Computed values

We ran PBE on Na$_2$SnO$_2$ (sodium stannite) (space group C2/m) and found that its calculated minimum direct energy gap is 1.84 eV.